Calculated properties

Calculations on tetragonal Cs3PbCl7 (cesium lead chloride) in P4/mbm with r2SCAN+rVV10 yield an energy of formation of -1.76 eV/atom.

With r2SCAN+U, we obtain for triclinic Ti5ReO12 (titanium rhenium oxide) in P-1 an energy of formation of -2.99 eV/atom.

Calculations on rock-salt HfN in Fm-3m with DFT-PBEsol yield an energy of formation of -1.88 eV/atom. In experiments on it, the formation enthalpy is -369.3 kJ/mol, or -1.914 eV/atom (298 K).

With r2SCAN+rVV10, we obtain for rhombohedral SbBr3 in R-3 an energy of formation of -0.65 eV/atom. In experiments on SbBr3 (orthorhombic), the formation enthalpy is -259 kJ/mol, or -0.671 eV/atom.

With DFT-HSE06, we obtain for orthorhombic NaNbO3 (sodium niobium oxide) in Fddd an energy of formation of -2.53 eV/atom. Experimentally, NaNbO3 (Pbcm) has a formation enthalpy of -1315.9 kJ/mol, or -2.7277 eV/atom (298 K).

Calculations on tetragonal IrSi2 (iridium silicide) in P4/mbm with DFT-r2SCAN yield an energy of formation of -0.52 eV/atom.

Calculations on monoclinic Bi3Mn2SbSeS7 in P21/m with r2SCAN+rVV10 yield an energy of formation of -0.59 eV/atom.

Calculations on orthorhombic Th3SiC in Cmcm with DFT-PBEsol yield an energy of formation of -0.43 eV/atom.

With DFT-r2SCAN, we obtain for cubic Nb-Fe-Be-Al compound NbFeBeAl in F-43m an energy of formation of -0.20 eV/atom.

Calculations on Ti16N17 in P-3m1 with r2SCAN+rVV10 yield an energy of formation of -1.90 eV/atom.

Calculations on Ru2TaO6 in P42/mnm with DFT-r2SCAN yield an energy of formation of -1.87 eV/atom.

Calculations on hexagonal BaNb3O6 (barium niobium oxide) in P63/mcm with DFT-r2SCAN yield an energy of formation of -2.86 eV/atom.